Task: estimate the r2SCAN result for tetragonal zircon BiVO4 (I41/amd).
Answer: θ_D from elastic constants 339.1 K